Computed values

HSE06 gives interstitial chlorine in low-density amorphous InGaZnO₄ (5.53 g/cm³) (at a site where it rests at charge -1 as a chloride ion, with Cl bonded to Zn at 2.24 Å, Zn at 2.36 Å, Fermi level at the conduction band minimum, against ½Cl2) (remark: a learned potential made the glass; not checked against measurements; one site in one model) an energy of formation for charge state -1 of -1.27 eV.
r2SCAN+rVV10 gives O2 adsorbed on amorphous SiO2 with 4.1 Si-CH3 per nm² (coverage 0.69 per nm², intact) (remark: one small patch, and a learned potential made the glass; at best metastable, as a reacted form is lower in r2SCAN+rVV10) a minimum non-bonding separation of adsorbate O from surface Si of 3.44 Å and a largest change in O-O bond length on adsorption of 0.000 Å.
r2SCAN + Landauer transport gives Al at the (11-22)[1-100] symmetric tilt grain boundary in hcp Ru (substituting for Ru, 1.06 solute atoms per nm²) (remark: this method missed its lab check on pure metals' clean boundaries; may not be converged) an additional specific resistance due to the solute of 0.094 fΩ m², an area-normalized resistance of 0.486 fΩ m², a R̄ of 45.0 % and an area-normalised Landauer conductance, G/A of 0.9254 ×10¹⁵ S/m².